Calculated properties

Task: estimate the optB88-vdW//rev-vdW-DF2 result for ZnCl* + H* → Zn* + HCl* on the Ru(0001) surface (remark: the same calculation in rev-vdW-DF2 missed its lab check).
Answer: activation barrier from the separately adsorbed reactants 1.44 eV